crystal & symmetry & system & functional & remark & result \\
\hline
PdAgZn2 & Fm-3m & - & HSE06 & - & N(E) within ~0.4 eV of E_F 0.262 states/eV per atom \\
Ni₃Co₃Si₄ & Pmm2 & Au-for-Ni substitution (next to 2 Co, 3 Ni and 6 Si), site fraction 1/12 & HSE06 & - & N(E) within ~0.4 eV of E_F 0.234 states/eV per atom; spin polarisation in the vicinity of the Fermi level -2.74 %; net μ_spin per cell 17.06 μ_B; maximum local spin moment 1.927 μ_B \\
Mo₄W₂Nb₃ & P-3m1 & Ag-for-Mo substitution (next to 4 Nb and 4 W), site fraction 1/16 & HSE06 & - & N(E) within ~0.4 eV of E_F 0.447 states/eV per atom \\
Ti2WMoSe8 & Imm2 & - & optB88-vdW & - & N(E) within ~0.4 eV of E_F 0.303 states/eV per atom \\
Ti2TaPt3 & Imma & - & PBEsol & - & N(E) within ~0.4 eV of E_F 0.814 states/eV per atom \\
dizirconium silicide & I4/mcm & - & r²SCAN+rVV10 & - & N(E) within ~0.4 eV of E_F 0.524 states/eV per atom \\
Ta4NbIr5 & P4/mmm & Ti substituting for Ta (site 2 of 2), 1 in 16 & r2SCAN & - & N(E) within ~0.4 eV of E_F 0.746 states/eV per atom \\
Al₇Rh₈Sb & Fd-3m & distant pair & HSEsol & - & N(E) within ~0.4 eV of E_F 0.445 states/eV per atom \\
Au3InBi & P3m1 & - & vdW-DF3-opt2 & - & N(E) within ~0.4 eV of E_F 0.363 states/eV per atom \\
La₂CaSbN & P4/mmm & neutral O in an interstitial position, simulation box of 30 atoms & HSEsol & - & N(E) within ~0.4 eV of E_F 0.491 states/eV per atom \\
fluorite-type In₂Au & - & Y-for-In substitution, site fraction 1/16 & PBEsol & - & N(E) within ~0.4 eV of E_F 0.360 states/eV per atom \\
CaVB4 & P6/mmm & - & vdW-DF-C09 & - & N(E) within ~0.4 eV of E_F 0.335 states/eV per atom \\
Ba3Ga2Al3 & P63/mmc & Cu substituting for Ga, 1 in 8 & r2SCAN & - & N(E) within ~0.4 eV of E_F 0.413 states/eV per atom \\
Al₅Ag₇Y & C2 & neutral Ag on the Al site (site 2 of 3), simulation box of 26 atoms & PBEsol & - & N(E) within ~0.4 eV of E_F 0.325 states/eV per atom \\
Mo₅Nb₂Ti & I4/mmm & - & vdW-DF3-opt1 & - & N(E) within ~0.4 eV of E_F 0.807 states/eV per atom \\
Ni₇RhYMg₃ & Cm & - & HSE06 & - & N(E) within ~0.4 eV of E_F 0.637 states/eV per atom \\
Nb4FeP & P4/mcc & neutral Nb-on-Fe antisite, 24-atom cell & PBEsol & - & N(E) within ~0.4 eV of E_F 1.002 states/eV per atom \\
Rh₄CdMg₇ & C2 & intermediate defect pair & rMS-RPBEl & - & N(E) within ~0.4 eV of E_F 0.404 states/eV per atom \\
ZrHf₃Be₈ & Fmmm & - & optB86b-vdW & - & N(E) within ~0.4 eV of E_F 0.615 states/eV per atom \\
Co₇Zr₄Ge₆ & Im-3m & - & r²SCAN+rVV10 & doubtful: a missing or small moment may come from starting with too little spin, or none & N(E) within ~0.4 eV of E_F 0.528 states/eV per atom \\
SnRhHf & P-62c & neutral O in an interstitial position, simulation box of 36 atoms & TM & - & N(E) within ~0.4 eV of E_F 0.340 states/eV per atom \\
Al₅Mo & R-3c & In-for-Mo substitution, site fraction 1/8 & HSE06 & - & N(E) within ~0.4 eV of E_F 0.286 states/eV per atom \\
CoFeLaB₂ & I-4m2 & - & r²SCAN+rVV10 & doubtful: the average over energy may be far from the value at the Fermi level itself, and can even change the other way & N(E) within ~0.4 eV of E_F 0.548 states/eV per atom \\
Mo₈W₃ & C2/m & Re-for-Mo substitution (site 4 of 4), site fraction 1/24 & LDA & - & N(E) within ~0.4 eV of E_F 0.641 states/eV per atom \\
CdKCs₂F₆ & C2/m & neutral missing Cs atom, simulation box of 30 atoms & LDA & - & N(E) within ~0.4 eV of E_F 0.682 states/eV per atom \\
PdLa₂Si₃ & Fmmm & neutral missing La atom (next to 4 Pd and 8 Si), simulation box of 24 atoms & PBEsol & - & N(E) within ~0.4 eV of E_F 0.396 states/eV per atom \\
Bi₈Pd₃Pt & R-3 & - & HSE06 & - & N(E) within ~0.4 eV of E_F 0.372 states/eV per atom \\
La₅As₄Bi & R-3m & - & r²SCAN+SOC & - & N(E) within ~0.4 eV of E_F 0.166 states/eV per atom \\
Mo₂Ta₂CN₃ & P3m1 & neutral missing Mo atom (next to 6 N), simulation box of 32 atoms & r2SCAN & - & N(E) within ~0.4 eV of E_F 0.274 states/eV per atom \\
GaCo₄Fe₃ & P4/mmm & neutral missing Fe atom (site 3 of 3), simulation box of 32 atoms & r2SCAN & - & N(E) within ~0.4 eV of E_F 0.516 states/eV per atom; spin polarisation in the vicinity of the Fermi level -38.08 %; net μ_spin per cell 54.71 μ_B; maximum local spin moment 3.007 μ_B \\
IrLaSr & P3m1 & Y-for-La substitution, site fraction 1/9 & r2SCAN & - & N(E) within ~0.4 eV of E_F 0.506 states/eV per atom \\
B20 NiSi & P213 & Sn substituting for Si, 6.25% Sn & r²SCAN+rVV10 & - & N(E) within ~0.4 eV of E_F 0.338 states/eV per atom \\